DFT results

Within r2SCAN+rVV10, Cl at the S position (site 3 of 4) in LiMoS2 (No. 2) (1 in 24) is found to have a substitution energy of 0.96 eV.

GdFeO3-type lanthanum titanium trioxide was studied in AM05+U, where its density of states within about 0.4 eV of the Fermi level equals 0.475 states/eV per atom.

Within hybrid DFT (HSE06), a neutral vacancy on the Al sublattice (site 1 of 4) in In2Al4P5Sb (No. 156) (36-atom cell) is found to have a calculated gap between filled and empty levels of 0.000 eV.

NbRuNiAl (110) (No. 216) (8.6 Å film) was studied in DFT (LDA), where its density of states within about 0.2 eV of the Fermi level equals 0.795 states/eV per atom.

LaCu2GaSn (No. 129) was studied in r2SCAN+SOC, where its density of states within about 0.4 eV of the Fermi level equals 0.416 states/eV per atom.

Bi5As3Se12 (No. 6) was studied in hybrid DFT (HSE06), where its volume equals 30.0 Å³/atom.

Within DFT (r2SCAN), Mn at the Cr position (site 1 of 2) in MoCrC2 (No. 164) (1 in 8) is found to have a density of states within about 0.4 eV of the Fermi level of 0.466 states/eV per atom.

Within r2SCAN+D3(BJ)+SOC, Sc5SnBi4 (100) (No. 87) (9.4 Å film) is found to have a work function of 4.27 eV.

Within rev-vdW-DF2, a neutral vacancy on the Ti sublattice (site 3 of 3) in ordered Zr0.5Ti1.5CS (No. 156) (32-atom cell, from the pure elements) (remark: doubtful: it includes the strain energy of another functional's geometry) is found to have a defect formation energy of 5.00 eV.

Within r2SCAN+SOC, the (101) surface of CaLa4Au5 (P4/mmm) (10.8 Å film) is found to have a work function of 3.29 eV.

NiPt (11-20) (No. 156) (5.3 Å film) was studied in DFT-PBEsol, where its net moment equals 0.55 μB/atom.

Within N12, ordered Si0.5Ge0.5SSe (No. 4) (remark: doubtful: it includes the strain energy of another functional's geometry) is found to have an energy of formation of -0.44 eV/atom.

V2AlC MAX phase (P63/mmc) was studied in vdW-DF3-opt2, where its density of states within about 0.4 eV of the Fermi level equals 0.559 states/eV per atom.

Within DFT-PBEsol, a neutral vacancy on the Hf sublattice (12-fold site) in Hf6GaBi2 (No. 189) (27-atom cell) is found to have a density of states within about 0.4 eV of the Fermi level of 0.603 states/eV per atom.

Cu at the Rh position in Ir3Rh2 (No. 139) (1 in 10) was studied in hybrid DFT (HSE06), where its density of states within about 0.4 eV of the Fermi level equals 0.778 states/eV per atom.

Pd4Au3Sn (100) (No. 139) (4.2 Å film) was studied in DFT (r2SCAN), where its work function equals 4.91 eV.

Within HISS, Zr2Sn3S5Se5 (No. 8) is found to have a calculated smallest direct gap of 1.567 eV.

A neutral Mo vacancy in Mo3Co2N (P4132) (24-atom cell) was studied in optB88-vdW, where its density of states within about 0.4 eV of the Fermi level equals 1.057 states/eV per atom, its spin polarisation near the Fermi level equals -26.94 %, its net spin moment of the cell equals 7.81 μB and its largest spin moment on one atom equals 1.108 μB.

Within DFT (r2SCAN), V2Mo2C3 (No. 12) is found to have a lattice constant a of 9.765 Å, a lattice constant b of 2.976 Å, a lattice constant c of 5.179 Å, a density of 7.373 g/cm³, a mean distance to the nearest neighbour of 2.043 Å and a β of the conventional cell of 99.14 °.

Ag3Zn4Al4 (No. 2) was studied in hybrid DFT (HSE06) (remark: doubtful: it includes the strain energy of another functional's geometry), where its energy of formation equals 0.01 eV/atom.

Within r2SCAN+rVV10, Au at the Mg position (site 1 of 2) in clinopyroxene magnesium metagermanate (1 in 8) is found to have a net spin moment of the cell of 1 μB and a largest spin moment on one atom of 0.563 μB.

Si at the As position in NiAs-type aluminum arsenide (No. 194) (1 in 36) was studied in DFT (LDA) (remark: doubtful: it includes the strain energy of another functional's geometry), where its substitution energy equals 1.37 eV.

BaIr2PdGa4 (11-20) (No. 166) (6.4 Å film) was studied in DFT (r2SCAN) (remark: doubtful), where its density of states within about 0.2 eV of the Fermi level equals 0.575 states/eV per atom.

Within r2SCAN+D3(BJ)-ATM, MoAl5 (No. 182) is found to have a density of states within about 0.4 eV of the Fermi level of 0.190 states/eV per atom.